Q: What does HSEsol give for Zr2InN(001) surface (No. 63) (6.9 Å slab)?
A: The calculated energy band gap is 0.00 eV.

Q: What does DFT (r2SCAN) give for ordered Zr0.4Ti0.6C (No. 166)?
A: The lattice parameter a is 3.180 Å and the lattice constant c is 38.78 Å.